Simulation summary

Q: What does GGA-PBEsol give for zinc incorporated on the indium sublattice (Zn_In) in w-InN (defect charge of -1)?
A: The nearest-neighbor Zn–N distance (4 N atoms) is 2.07 Å.

Task: estimate the r²SCAN+rVV10 result for antipolar orthorhombic (Pbca) ZrO2 with Si on 6.25% of the cation sites (clamped to the polar phase's (111) plane at -3% biaxial strain, in its own lowest orientation, one quasi-random Zr30Si2O64 cell).
Answer: volume per cation site 32.50 Å³ and in-plane film stress, averaged over the two in-plane directions (tensile > 0) -8.7 GPa

Q: What does BEEF-vdW on rescaled rev-vdW-DF2 geometries give for Cu substituting for one Mo atom in the outermost plane of stepped Mo(321) (remark: the same calculation in rev-vdW-DF2 missed its lab check on pure metals; run without spin, though it may be magnetic)?
A: The ΔE_sub (Cu from Cu(s), Mo to Mo(s)) is -0.32 eV and the segregation energy relative to the equivalent site 4.0 Å below the surface (negative if this site is favored) is -1.40 eV.

Q: What does PW6B95-D3(BJ)//ωB97X-D3(BJ) give for RhCl(CO)₂ + SiH₂Cl₂ → Rh(SiH₂Cl)Cl₂(CO)₂ (gas phase, oxidative addition) (remark: the same calculation in ωB97M-V missed its lab check on activation energies)?
A: The activation enthalpy at 298 K relative to the separated reactants on the singlet surface is -35.4 kJ/mol.

Task: estimate the HSE result for ZrO₂:La,Cl (P21/c monoclinic) with 3.12% cation-site La and 1.56% anion-site Cl (fully relaxed Zr₃₁LaO₆₃Cl supercell, one special quasi-random structure).
Answer: ⟨ε^S⟩, static relative permittivity 20.1, lowest principal clamped static permittivity ε^S 17.0, intermediate principal low-frequency dielectric constant at constant strain, ionic plus electronic 20.7 and highest principal static k value at fixed strain 22.7

Task: estimate the rev-vdW-DF2 result for Ti_Al in Al₃Ti(110) (Al termination, depth 4.0 Å) (remark: this method missed its lab check on pure metals).
Answer: ΔE_sub (Ti from Ti(s), Al to Al(s)) 0.29 eV

Q: What does scalar-relativistic r²SCAN give for a single gas-phase pair of neutral He and Cu atoms (unrestricted formalism, lowest electronic state obtained)?
A: The number of unpaired electrons (nα − nβ) at r = 2 Å is 1, the number of unpaired electrons (nα − nβ) at r = 2.2 Å is 1, the number of unpaired electrons (nα − nβ) at r = 2.4 Å is 1, the number of unpaired electrons (nα − nβ) at r = 2.6 Å is 1 and the number of unpaired electrons (nα − nβ) at r = 2.8 Å is 1.

Task: estimate the RPBE//rev-vdW-DF2 result for the reaction NiCp(NO)* → Ni(Cp)* + NO* on Ni/Si-terminated NiSi(010) (axes b < a < c) (remark: this method puts whole depositions too far uphill).
Answer: reaction energy at infinite separation of the adsorbed species -0.42 eV

Task: estimate the rev-vdW-DF2//PBE0-D3(BJ) result for the gas-phase reaction Al(C2H5)2(dmap) → Al(C2H5)2 + dmap (dmap: 1-dimethylamino-2-propoxide) (remark: not checked against measurements).
Answer: heat of reaction, ΔH, at 298 K 502.9 kJ/mol

Task: estimate the r²SCAN result for tungsten at an interstitial site (Wᵢ) in C-type Y₂O₃.
Answer: Bader charge of the W atom in charge state +6 3.03 e, Bader charge of the W atom in charge state +5 2.68 e, Bader charge of the W atom in charge state +4 2.27 e, Bader charge of the W atom in charge state +3 1.81 e, Bader charge of the W atom in charge state +2 1.40 e and Bader charge of the W atom in charge state +1 1.01 e

Q: What does ωB97M-V//ωB97X-D3(BJ) give for gas-phase WOBr₄ fragmenting into WBr₄ and atomic oxygen (remark: not checked against measurements; unsure, as CCSD(T) disagrees)?
A: The BDE at 0 K is 5.62 eV.

Q: What does transition-state theory on optB88-vdW//r²SCAN+rVV10 give for the reaction [C4H9O3P]H* + MoCl5 → [C4H9O3P]MoCl4* + HCl at a full inhibitor layer of butylphosphonic acid (bound by BuPO3H2 → PC4H10O3* + ½ H2; 5.6 per nm²), less one molecule per cell, on clean TiN(100) surface (1.78 nm² surface unit cell, gas-phase pressure of 10 Pa) (remark: not checked against measurements; an unconfirmed saddle; each molecule is taken to wait as the bound ion; the adsorbed precursor is ionized, so this holds only at about one per cell; with estimated vibrations)?
A: The Arrhenius activation energy at 400 °C, relative to the adsorbed state is 1.19 eV and the log k (base 10, k in s⁻¹) for the surface reaction from the adsorbed state at 400 °C is 1.9.

Task: estimate the r²SCAN result for chlorine at an interstitial site (Clᵢ) in ordered In₀.₁₂₅Al₀.₈₇₅N [No. 8] (chemically ordered alloy).
Answer: Bader charge of the Cl atom in charge state +1 -0.35 e, Bader charge of the Cl atom in charge state 0 -0.83 e and Bader charge of the Cl atom in charge state -1 -1.00 e

Task: estimate the rev-vdW-DF2 result for a coherent epitaxial Rh film on Ti(0001) (remark: the same calculation in r2SCAN+rVV10 missed its lab check on wetting; the slab's magnetism may be an artefact).
Answer: ΔE per atom for adding monolayer 1 from unstrained bulk metal (< 0 for wetting) -1.02 eV, differential formation energy per atom of monolayer 2 (reference: unstrained bulk metal) 0.84 eV, differential formation energy per atom of monolayer 3 (reference: unstrained bulk metal) 0.18 eV, Δγ = (EML/sub − E_sub − N E_bulk)/A -2.21 J m⁻², binding energy per atom of the first monolayer relative to free atoms (positive = bound) 7.13 eV and energy per film atom to move the first monolayer from on top of the substrate to just below its top layer 0.13 eV

Q: What does rev-vdW-DF2 give for Al/Ni-terminated NiAl(110) with adsorbed CH₃CHCH₂?
A: The vibrational zero-point energy change accompanying adsorption is 0.03 eV, the total net Bader charge summed over the adsorbate atoms is -0.21 e, the work function change upon adsorption at one adsorbate per 0.94 nm² is -0.66 eV and the largest harmonic frequency of the adsorbed species is 3067 cm⁻¹.

Task: estimate the r²SCAN result for an O atom (bonded to 3 In; 3.41 Å from the defect) at an O vacancy (charge 0; the missing O was bonded to 4 In; nearest metals In at 1.8 Å, In at 2.2 Å, In at 2.3 Å, In at 2.5 Å and In at 3.7 Å) in amorphous In-Ga-Zn oxide (In:Ga:Zn = 5:1:3) (remark: such values missed their lab check; a learned potential made the glass).
Answer: C_Q(¹⁷O) 6.11 MHz and quadrupole asymmetry parameter η 0.40